We ran vdW-DF2 on monoclinic In2GaAl2Sb5 (Cm) (-4.5% (001) biaxial strain) and found that its theoretical bandgap energy is 0.0 eV.
We ran PBEsol+D3(BJ)-ATM on zinc blende mercury selenide (+1.2% (111) biaxial strain) and found that its energy relative to the unstrained structure is 2.084 meV/atom and its average in-plane stress (σ_xx + σ_yy)/2 (tensile > 0) is 1.014 GPa.
We ran DFT (PBE) on tetragonal Ba2RuSnO6 (P4/mmm) (-2% uniaxial deformation along [100]) and found that its c-axis length is 4.109 angstrom, its theoretical density is 7.101 g/cc, its mean nearest-neighbour (NN) spacing is 2.199 angstrom, its smallest first-neighbour distance of oxygen is 2.021 angstrom, its largest O–ligand distance in the first coordination shell is 2.078 angstrom and its average strain perpendicular to the loading direction is 0.477 %.
We ran LAK on CuAl2-type Ta2Ni (I4/mcm) (remark: doubtful: it includes the strain energy of another functional's geometry) and found that its formation enthalpy is -0.2 eV atom⁻¹.
We ran r2SCAN meta-GGA on orthorhombic MgZn2HgSe4 (Pmm2) (+1% (001) biaxial strain) and found that its lowest q = 0 optical phonon frequency ν_opt (minus sign if imaginary) is 28.41 cm^-1.
We ran DFT (PBEsol) on cubic tin monophosphide (uniaxially strained by -4.5% along [001], zero transverse strain) (remark: doubtful) and found that its energy relative to the unstrained structure is 29.25 meV/atom.
We ran WC on orthorhombic Ru11Mo (Pmm2) and found that its theoretical bandgap energy is 0.0 eV.
When a two-dimensional (2D) nanosheet of HfPtS2Se2 (biaxially strained in plane by +0.8%) is calculated with SevenNet-0 (machine-learned potential), the energy relative to the unstrained structure is 0.744 meV/atom and the mean in-plane stress (σ_xx + σ_yy)/2 (negative in compression) is 0.384 N/m.
When hexagonal NbWS2Se2 (P-6m2) (+3% uniaxial deformation along [11-20]) is calculated with GFN1-xTB (tight binding), the electronic density of states near the Fermi level (within about 0.2 eV) is 0.742 states/eV per atom, the energy relative to the unstrained structure is 2.715 meV/atom and the longitudinal stress in uniaxial tension (+) or compression (−) is 2.565 GPa.
We ran DFT-LDA on tetragonal Ni2AuSn (P4/mmm) (remark: doubtful: it includes the strain energy of another functional's geometry) and found that its total energy with respect to the Fm-3m-ordered phase is 31.76 meV/atom.
We ran PBE+U on monoclinic Cu3Fe2CoO6 (C2/m) and found that its largest on-site spin moment is 4.220 μB.
When cubic CsRbAl2Cl6 (F-43m) is calculated with r2SCAN meta-GGA, the directionally averaged hole effective mass (harmonic mean) is 0.987 m₀.